Calculated properties

We ran rev-vdW-DF2 on Rh(Me-amd)(CO) adsorbed on Rh(111) (Me-amd: N,N'-dimethylacetamidinate) and found that its minimum Rh-Rh bond length between adsorbate and surface is 2.46 Å, its minimum adsorbate–surface N–Rh distance is 2.06 Å, its minimum adsorbate–surface C–Rh distance is 1.98 Å, its length of the longest C-N bond within the adsorbed species is 1.49 Å, its d_C–C of the adsorbed species is 1.51 Å and its Rh–N bond length in the adsorbate is 2.16 Å.